Computed values

rutile GeO₂, As_Ge, charge 0, spin 1/2, about D2h symmetry, nucleus: Ge with 6 O at 1.86 to 1.91 Å, 3.45 Å from the atom with the most spin, mean of 4 alike by HSE06 hybrid DFT (remark: this charge is never the stable one; the isotropic part lacks core polarization) => isotropic ⁷³Ge hyperfine coupling a -16.7 MHz, axial ⁷³Ge hyperfine coupling b (A∥ = a + 2b) -0.26 MHz
zinc-blende Si₀.₅Ge₀.₅ in F4̄3m, Ga_Si-V_Si complex, an ordered alloy, charge 0, spin 1/2, about C1 symmetry, nucleus: Ge with 3 Si at 2.40 to 2.41 Å, with the most spin by HSE06 hybrid DFT (remark: the isotropic part lacks core polarization) => isotropic ⁷³Ge hyperfine coupling a -140 MHz, axial ⁷³Ge hyperfine coupling b (A∥ = a + 2b) -19.8 MHz